According to r2SCAN, WRu4Al3 [I4/mmm] has a states at Fermi level with spin-orbit coupling of 0.27 per eV per atom and a cohesive energy with spin-orbit coupling of 6.01 eV/atom. At the r2SCAN level, Pd8 Te1 [I4/mmm] shows a states at Fermi level with spin-orbit coupling of 0.98 per eV per atom. At the r2SCAN level, Mo3 N1 Pd1 Pt1 [P2₁3] shows a states at Fermi level with spin-orbit coupling of 0.26 per eV per atom. According to r2SCAN, PdAu5Sn8 [I-4] has a states at Fermi level with spin-orbit coupling of 0.38 per eV per atom. According to r2SCAN, TiIrP [Pnma] has a states at Fermi level with spin-orbit coupling of 0.20 per eV per atom and a cohesive energy with spin-orbit coupling of 5.93 eV/atom. According to r2SCAN, Mo1 Pd1 Pt1 [Pnma] has a states at Fermi level with spin-orbit coupling of 0.65 per eV per atom. At the r2SCAN level, Ag3 P2 S8 Yb1 [C2/c] shows a states at Fermi level with spin-orbit coupling of 0.59 per eV per atom. At the r2SCAN level, Ga1 O12 Rb2 Te3 [R3̄m] shows a states at Fermi level with spin-orbit coupling of 0.33 per eV per atom. At the r2SCAN level, Y2ZrIr2In3 [Amm2] shows a states at Fermi level with spin-orbit coupling of 0.54 per eV per atom. According to r2SCAN, Au2 Pd2 Sc3 [C2/m] has a states at Fermi level with spin-orbit coupling of 0.66 per eV per atom. According to r²SCAN+rVV10, Bi6 In8 Sr1 [R3̄] has a states at Fermi level with spin-orbit coupling of 0.46 per eV per atom. At the r2SCAN level, In5Sn7 [Pmm2] shows a states at Fermi level with spin-orbit coupling of 0.49 per eV per atom. According to r2SCAN, Al6 Dy2 Pt1 Si4 [R3̄m] has a states at Fermi level with spin-orbit coupling of 0.21 per eV per atom. At the r2SCAN level, Al2 Au2 Sr1 [I4/mmm] shows a states at Fermi level with spin-orbit coupling of 0.49 per eV per atom. According to r2SCAN, Sc3Ir2Sn [P4/mmm] has a states at Fermi level with spin-orbit coupling of 0.32 per eV per atom. At the r2SCAN level, Fe4 Ir5 V4 [I4/m] shows a states at Fermi level with spin-orbit coupling of 0.79 per eV per atom and a cohesive energy with spin-orbit coupling of 5.61 eV/atom.